First-principles data

* Mo2Cr3Fe in R-3m, V substituting for Mo, 1 in 8: DFT-HSE06 (remark: doubtful: the cell isn't fully relaxed) ΔE_sub -0.27 eV